First-principles data

LAK with a full core hole on r2SCAN geometries run on amorphous InGaZnO4 of low density (5.24 g/cm³), O atom (neighbours Ga at 1.86 Å (which has 4 O), Ga at 1.90 Å (4 O), Zn at 2.03 Å (4 O), Zn at 2.27 Å (4 O)), defect-free, quenched sample 7, 1 eV broadening, energy scale calibrated to ZnO's measured peak (remark: such values missed their lab check; a learned potential made the glass) finished: X-ray absorption onset E_onset at the O K edge (0.25 Mb criterion) = 532.86 eV, centre of gravity of the oxygen K-edge X-ray absorption spectrum over 528–548 eV = 538.55 eV, O K-edge NEXAFS peak position (1st of 3) = 535.4 eV, O K-edge XAS peak position (peak 2 of 3) = 538.0 eV, position of the 3rd of 3 oxygen K-edge X-ray absorption peaks = 546.3 eV
LAK with a full core hole on r2SCAN geometries run on amorphous phase of In-Ga-Zn-O with 2:1:3 cation stoichiometry, O atom (neighbours Zn at 1.90 Å (which has 4 O), Ga at 1.92 Å (4 O), Zn at 1.96 Å (4 O), In at 2.27 Å (6 O); 2.8 Å from the defect) at an O vacancy (charge +2; the missing O was bonded to 2 In and 1 Zn; nearest metals Zn at 2.4 Å, Zn at 2.6 Å, In at 2.7 Å, In at 3.0 Å and In at 3.1 Å), convolved with a 1 eV broadening function, energies calibrated on the observed peak of ZnO (remark: such values missed their lab check; a learned potential made the glass) finished: X-ray absorption onset E_onset at the O K edge (0.25 Mb criterion) = 532.09 eV, centre of gravity of the oxygen K-edge X-ray absorption spectrum over 528–548 eV = 538.67 eV, O K-edge NEXAFS peak position (1st of 3) = 535.0 eV, O K-edge XAS peak position (peak 2 of 3) = 537.3 eV, position of the 3rd of 3 oxygen K-edge X-ray absorption peaks = 545.7 eV
r2SCAN with half a core hole run on amorphous phase of In-Ga-Zn-O with 1:2:1 cation stoichiometry, O atom (neighbours Ga at 1.89 Å (which has 4 O), Ga at 1.94 Å (5 O), Ga at 1.95 Å (4 O); 3.29 Å from the defect) at an O vacancy (charge +2; the missing O was bonded to 1 In and 2 Ga; nearest metals Ga at 2.1 Å, Ga at 2.3 Å, In at 3.2 Å, In at 3.4 Å and Ga at 3.5 Å), convolved with a 1 eV broadening function, energies calibrated on the observed peak of ZnO (remark: such values missed their lab check; a learned potential made the glass; the structure isn't a minimum in HSE06; includes a lasting rearrangement of the glass) finished: X-ray absorption onset E_onset at the O K edge (0.25 Mb criterion) = 532.74 eV, centre of gravity of the oxygen K-edge X-ray absorption spectrum over 528–548 eV = 539.13 eV, O K-edge NEXAFS peak position (1st of 2) = 535.4 eV, O K-edge XAS peak position (peak 2 of 2) = 545.7 eV
r2SCAN with a full core hole run on amorphous phase of In-Ga-Zn-O with 2:1:2 cation stoichiometry, O atom (neighbours Ga at 1.97 Å (which has 5 O), In at 2.13 Å (7 O), In at 2.17 Å (5 O), Zn at 2.40 Å (5 O)), defect-free, melt-quenched sample 5, broadened by 1 eV, energy scale aligned to the experimental peak of ZnO (remark: such values missed their lab check; a learned potential made the glass) finished: X-ray absorption onset E_onset at the O K edge (0.25 Mb criterion) = 531.49 eV, centre of gravity of the oxygen K-edge X-ray absorption spectrum over 528–548 eV = 538.39 eV, O K-edge NEXAFS peak position (1st of 2) = 533.0 eV, O K-edge XAS peak position (peak 2 of 2) = 539.5 eV
LAK with a full core hole on r2SCAN geometries run on amorphous phase of In-Ga-Zn-O with 4:1:1 cation stoichiometry, O atom (of a hydroxyl; neighbours In at 2.09 Å (which has 5 O), In at 2.28 Å (6 O), In at 2.41 Å (6 O); H at 0.972 Å; 0.97 Å from the defect) at interstitial H (charge +1; as a hydroxyl; nearest metals In at 2.5 Å, In at 2.5 Å, In at 2.8 Å, In at 3.0 Å and In at 3.3 Å), convolved with a 1 eV broadening function, energies calibrated on the observed peak of ZnO (remark: such values missed their lab check; a learned potential made the glass) finished: X-ray absorption onset E_onset at the O K edge (0.25 Mb criterion) = 533.15 eV, centre of gravity of the oxygen K-edge X-ray absorption spectrum over 528–548 eV = 539.29 eV, O K-edge NEXAFS peak position (1st of 2) = 535.6 eV, O K-edge XAS peak position (peak 2 of 2) = 540.8 eV
r2SCAN with half a core hole run on non-crystalline In-Ga oxide of metal composition In:Ga = 1:2, O atom (neighbours Ga at 1.84 Å (which has 4 O), Ga at 1.86 Å (4 O), Ga at 2.00 Å (5 O)), defect-free, melt-quenched sample 5, broadened by 1 eV, energy scale aligned to the experimental peak of ZnO (remark: such values missed their lab check; a learned potential made the glass) finished: X-ray absorption onset E_onset at the O K edge (0.25 Mb criterion) = 532.33 eV, centre of gravity of the oxygen K-edge X-ray absorption spectrum over 528–548 eV = 539.62 eV, O K-edge NEXAFS peak position (1st of 4) = 534.2 eV, O K-edge XAS peak position (peak 2 of 4) = 536.3 eV, position of the 3rd of 4 oxygen K-edge X-ray absorption peaks = 540.6 eV, O K-edge XAS peak position (4th of 4 peaks) = 546.4 eV
r2SCAN with half a core hole run on amorphous phase of In-Ga-Zn-O with 2:1:1 cation stoichiometry, O atom (neighbours Ga at 1.80 Å (which has 4 O), In at 2.05 Å (6 O), In at 2.16 Å (6 O); 2.2 Å from the defect) at an O vacancy (charge +2; the missing O was bonded to 1 In and 2 Ga; nearest metals Ga at 2.3 Å, In at 2.5 Å, Ga at 2.6 Å, In at 3.1 Å and In at 3.6 Å), convolved with a 1 eV broadening function, energies calibrated on the observed peak of ZnO (remark: such values missed their lab check; a learned potential made the glass) finished: X-ray absorption onset E_onset at the O K edge (0.25 Mb criterion) = 532.31 eV, centre of gravity of the oxygen K-edge X-ray absorption spectrum over 528–548 eV = 538.77 eV, O K-edge NEXAFS peak position (1st of 4) = 534.8 eV, O K-edge XAS peak position (peak 2 of 4) = 537.1 eV, position of the 3rd of 4 oxygen K-edge X-ray absorption peaks = 540.7 eV, O K-edge XAS peak position (4th of 4 peaks) = 545.3 eV
r2SCAN with half a core hole run on non-crystalline In-Ga oxide of metal composition In:Ga = 2:1, O atom (neighbours Ga at 2.00 Å (which has 5 O), In at 2.09 Å (5 O), In at 2.16 Å (6 O), In at 2.44 Å (7 O)), defect-free, melt-quenched sample 2, broadened by 1 eV, energy scale aligned to the experimental peak of ZnO (remark: such values missed their lab check; a learned potential made the glass) finished: X-ray absorption onset E_onset at the O K edge (0.25 Mb criterion) = 531.48 eV, centre of gravity of the oxygen K-edge X-ray absorption spectrum over 528–548 eV = 538.85 eV, O K-edge NEXAFS peak position (1st of 3) = 533.6 eV, O K-edge XAS peak position (peak 2 of 3) = 539.6 eV, position of the 3rd of 3 oxygen K-edge X-ray absorption peaks = 545.0 eV